DFT results

AuCu2AsSe4 (space group I-42m, #121) by HSE (remark: doubtful: the cell and its end members may not have kept one structure) -> formation energy referenced to the I-42m phases of Cu3AsSe4 and Au3AsSe4 -9.584 meV per atom